Computed values

| formula | symmetry | system | theory | remark | result |
|---|---|---|---|---|---|
| MgScRhIn3 | Pmma, No. 51 | La on the Sc site, 1 in 4 | r2SCAN+SOC | doubtful: it includes the strain energy of another functional's geometry | substitutional energy -0.77 eV |
| Hf8Ti4OsRu3 | I4/mmm | - | SevenNet-l3i5 (machine-learned potential) | - | K0 141 GPa |